B2 PdAl [Pm-3m] by HSE06 (remark: without LO-TO splitting) => highest phonon wavenumber at q = 0 (without LO–TO splitting) 229 cm-1
CaPdGa6 [P4/mmm, No. 123] by MACE-MPA-0 (machine-learned potential) (remark: without LO-TO splitting) => highest phonon wavenumber at q = 0 (without LO–TO splitting) 225 cm-1
ZrNb3C2P2 [P3m1, No. 156] by PBEsol (remark: without LO-TO splitting) => highest phonon wavenumber at q = 0 (without LO–TO splitting) 616 cm-1
KGeP [P3m1, No. 156] by PET-OMat-S+D3(BJ) (machine-learned potential) (remark: without LO-TO splitting) => highest phonon wavenumber at q = 0 (without LO–TO splitting) 349 cm-1
FeRh2In [P4/mmm, No. 123], uniaxial [100] strain of -4.5%, laterally clamped by HSE06 (remark: without LO-TO splitting) => highest phonon wavenumber at q = 0 (without LO–TO splitting) 278 cm-1
Mo6B3C [Amm2] by PBEsol (remark: without LO-TO splitting) => highest phonon wavenumber at q = 0 (without LO–TO splitting) 587 cm-1
BaTlS6I [P-6m2, No. 187] by HSE06 (remark: without LO-TO splitting) => highest phonon wavenumber at q = 0 (without LO–TO splitting) 668 cm-1
Z-phase TaCrN [P4/nmm, No. 129] by HSE06 (remark: without LO-TO splitting) => highest phonon wavenumber at q = 0 (without LO–TO splitting) 613 cm-1
MgCdSSe [P3m1], at 1 GPa by r2SCAN (remark: without LO-TO splitting) => highest phonon wavenumber at q = 0 (without LO–TO splitting) 340 cm-1
ordered Cd0.75Zn0.25Te [P-4m2, No. 115] by PBEsol (remark: without LO-TO splitting) => highest phonon wavenumber at q = 0 (without LO–TO splitting) 178 cm-1
thortveitite-type indium digermanate by MACE-MPA-0 (machine-learned potential) (remark: doubtful: the result may have an error that comes from the set-up or the analysis; without LO-TO splitting) => highest phonon wavenumber at q = 0 (without LO–TO splitting) 915 cm-1
ordered InSe0.75S0.25 [R3m, No. 160], under an applied pressure of 0.5 GPa by r2SCAN+D3(BJ) (remark: without LO-TO splitting) => highest phonon wavenumber at q = 0 (without LO–TO splitting) 270 cm-1
RbKCa2Sb2 [P4mm, No. 99] by PBEsol (remark: without LO-TO splitting) => highest phonon wavenumber at q = 0 (without LO–TO splitting) 201 cm-1
SrPtO3 [P6_3mc, No. 186], cell parameters taken from SrNiO3 by r2SCAN (remark: without LO-TO splitting) => highest phonon wavenumber at q = 0 (without LO–TO splitting) 692 cm-1
PbZn3Se2Te2 [R3m, No. 160], cell parameters taken from HgZn3Se2Te2 by PBEsol (remark: without LO-TO splitting) => highest phonon wavenumber at q = 0 (without LO–TO splitting) 227 cm-1
Ca2SiTe4 [I-42m, No. 121] by LDA (remark: without LO-TO splitting) => highest phonon wavenumber at q = 0 (without LO–TO splitting) 360 cm-1